First-principles data

According to r2SCAN meta-GGA, Sr₂Au₃P [Fmmm] has a real part of the dielectric constant at a wavelength of 633 nm of -1.1 and an imaginary part of the dielectric function at 633 nm of 15.